(2×2)-O/Ru(0001) (0.25 ML, hcp hollow), C atom (bonded to 3 C and N; one of 2 alike) of intact adsorbed Mo(NtBu)2(NMe2)2, coverage 0.57 per nm²
functional: RPBE ΔSCF on r²SCAN+rVV10 geometries
remark: its lab check passed, but had no case like this
BE(C 1s) relative to the Fermi edge with single-line experimental calibration: 285.72 eV